Computed values

According to r2SCAN linear response, Monte Carlo, CsCoFeO4 (No. 82) (transition: Curie) has a Curie point from linear-response theory of 1581 K.
At the r2SCAN linear response, Monte Carlo level, MnFeGaO4 (No. 74) (transition: Curie) shows a Curie point from linear-response theory of 666 K. When MnFeGaO4 (spinel, Fd-3m) is measured, the Curie temperature is 223 K.
According to r2SCAN linear response, Monte Carlo, LiMnNiSi (No. 216) (transition: Curie) has a Curie point from linear-response theory of 1337 K.
At the r2SCAN linear response, Monte Carlo level, FeRh2Zn (No. 225) (transition: Curie) shows a Curie point from linear-response theory of 1009 K.
At the r2SCAN linear response, Monte Carlo level, CuFe3O6 (No. 146) (transition: Curie) shows a Curie point from linear-response theory of 991 K.